Compound  Space group  System  Functional  Remark  Result
gas-phase reaction GeBr3 → GeBr2 + Br  -  -  a collision-limit estimate on CCSD(T)//PBE0-D3(BJ)  not checked against measurements  common logarithm of an upper bound on the high-pressure-limit rate constant in s⁻¹ at 200 °C 1.8; common logarithm of an upper bound on the high-pressure-limit rate constant in s⁻¹ at 300 °C 4.3; common logarithm of an upper bound on the high-pressure-limit rate constant in s⁻¹ at 400 °C 6.1
orthorhombic Ru2Si  Pnma, no. 62  Ru excess of 0.2 at.%  PBEsol + transition-state theory with r2SCAN vibrations  the same calculation in r2SCAN missed its lab check on diffusion in compounds; a lower path may exist  -d ln D/d(1/kBT) at 300 °C, D being the net-transport (not tracer) diffusivity of Si along a 4.77 eV; log₁₀ of the a-axis Si diffusivity for net mass transport (not the tracer diffusivity) in cm²/s at 100 °C -61.6; log₁₀ of the a-axis Si diffusivity for net mass transport (not the tracer diffusivity) in cm²/s at 300 °C -39.5; log₁₀ of the a-axis Si diffusivity for net mass transport (not the tracer diffusivity) in cm²/s at 400 °C -33.3